Simulation summary

| Crystal | Space group | Functional | Result |
|---|---|---|---|
| Na3NbO4 | I-43m | DFT (r2SCAN) | modulus of elasticity in shear 52 GPa; elastic modulus 126 GPa |
| NaCuCdSiSe4 | I-4 | r2SCAN+rVV10 | magnetic moment 0.00 Bohr magnetons per atom |